| compound | symmetry | system | method | remark | formation energy relative to that of off-center N on Si's site [eV] | formation energy relative to that of N's most stable site (extreme Ni-rich limit, where a native defect costs no energy) [eV] | formation energy relative to that of N's most stable site (extreme Si-rich limit, where a native defect costs no energy) [eV] | formation energy relative to that of N's most stable site (chemical potentials midway between their two extremes) [eV] |
|---|---|---|---|---|---|---|---|---|
| nickel disilicide | Fm-3m, No. 225 | Si vacancy defect paired with an interstitial N atom, in a hole beside the vacant site | RPBE | not checked against measurements; the real crystal may never be dilute in its defects | -0.25 | 0.19 | 1.82 | 0.83 |